SevenNet-0 (machine-learned potential) gives Al1 In1 O3 [R3c] (+2.25% biaxial strain parallel to (0001), zero out-of-plane strain) a lowest optical phonon at the zone centre (negative if imaginary) of 130.5 cm⁻¹.

PBE gives Ag1 Mo3 [Pm3̄m] a lowest optical phonon at the zone centre (negative if imaginary) of 147.3 cm⁻¹.

PBEsol gives Al1 Ba1 H1 Si1 [P3m1] (+2% biaxial strain parallel to (101̄0)) a lowest optical phonon at the zone centre (negative if imaginary) of 136.4 cm⁻¹.

PBE+D3(BJ) predicts that WSSe [P-3m1] (-2.4% uniaxial strain along [1-100]) has a lowest optical phonon at the zone centre (negative if imaginary) of 27.66 cm⁻¹.